Calculated properties

With DFT (PBEsol), we obtain for Sr2FeIr4Ge3 (space group P-4m2) (in the unit cell of Ca2FeIr4Ge3) an average DOS within approximately ±0.2 eV of the Fermi level of 0.604 states/eV per atom, a spin polarization P close to the Fermi level of -32.59 % and a maximum local spin moment of 2.659 μ_B.
Calculations on Pd2HfGe2 (space group I4/mmm) with MS2 yield an average DOS within approximately ±0.2 eV of the Fermi level of 0.502 states/eV per atom.